Calculated properties

When GaAl₃N₄ (space group Pm) (+0.75% (001) biaxial strain) is calculated with SevenNet-0 (machine-learned potential), the E(ε) − E(0) is 1.330 meV per atom and the average in-plane normal stress (+ tensile, − compressive) is 2.595 GPa.